Calculated properties

compound  symmetry  system  method  remark  result
MgV4GaC2  #187  Vac(C) (q = 0) center, supercell size: 32 atoms, reference: pure elements  PBEsol  -  formation energy 3.13 eV
CdZn5S4Te2  #156  As(S) center (site 4 of 4), 1 in every 16 substituted  r2SCAN  -  lattice constant a 4.032 Å; lattice constant c 20.06 Å; mean distance from the doped site to its 4 nearest neighbours 2.489 Å; change in volume per atom 0.412 %
Au4Ag2CdSn2  Cm  -  PBEsol  -  density of states within about 0.4 eV of the Fermi level 0.306 states/eV per atom
alpha-tellurium dioxide  -  H(O) center, 1 in every 16 substituted  r2SCAN  doubtful  largest spin moment on one atom 0.128 μB
ordered Sn0.25Si0.25Ge0.5  #1  Sn(Si) (q = 0) center (site 4 of 4), supercell size: 32 atoms, reference: pure elements  HSE06  doubtful: it includes the strain energy of another functional's geometry  formation energy 0.11 eV
Au5Ag2Cu  #12  V(Cu) (q = 0) center, supercell of 32 atoms  r2SCAN  -  mean outward shift of the defect site's first shell of neighbours -0.010 Å; largest shift of a host atom 0.027 Å
ordered AlP0.5Sb0.5  #122  (110) slab, 4.1 Å slab  LDA  doubtful: it includes the strain energy of another functional's geometry  surface energy 0.71 J/m²
Ta5MoMn2Ga4C4  #8  near configuration  HSE06  doubtful: it includes the strain energy of another functional's geometry  interaction energy of the pair (negative for attraction) 0.115 eV
MgAu2O4  C2/c  neutral Mg-on-Au antisite, 28-atom cell  DD-r2SCANH  -  calculated widest gap near the Fermi level 2.723 eV; calculated gap between filled and empty levels 0.000 eV
ScZr5N6  #12  (010) slab, 4.8 Å slab  HSE06  -  work function 2.78 eV
Ti2Bi  #139  (100) slab, 8.1 Å slab  r2SCAN  -  mean distance to the nearest neighbour 2.835 Å; distance between the film's outermost nuclei 7.054 Å; shortest distance between two atoms 2.718 Å
LaPt4Al3  C2/m  -  HSE06  -  calculated band gap 0.00 eV